First-principles data

Q: What does rVV10 give for an ultrathin sheet of SnGeTe2 [Pmc21, #26] (thickness 1 layer) (remark: doubtful)?
A: The electron affinity (EA) is 3.41 eV.

Q: What does HSE06 give for a (100)-oriented surface of K3F2Br [Immm, #71] (4.3 Å thick layer)?
A: The electron affinity (EA) is 0.97 eV.

Q: What does PBEsol give for a (010)-oriented surface of BiIn3Se6 [P21/m, #11] (8.3 Å thick layer)?
A: The electron affinity (EA) is 4.30 eV.

Task: estimate the HISS result for a (100)-oriented surface of KAg2VO4 [I-42m, #121] (14.5 Å thick layer).
Answer: electron affinity (EA) 3.30 eV

Task: estimate the PBEsol result for a (11-20)-oriented surface of KClF2 [R-3m, #166] (13.0 Å thick layer).
Answer: electron affinity (EA) 3.26 eV

Q: What does r2SCAN give for the (010) surface of B3NPAs [Cm] (7.4 Å film)?
A: The electron affinity (EA) is 4.22 eV.

Q: What does r2SCAN give for a thin (11-20)-oriented layer of NaAcTe2 (~9 Å slab cut parallel to {110} of the cubic parent structure, with La occupying the outermost Ac sites)?
A: The electron affinity (EA) is 2.87 eV.

Q: What does SG4 give for the (11-20) surface of Cd4S3Te [R3m] (10.6 Å film)?
A: The electron affinity (EA) is 4.13 eV.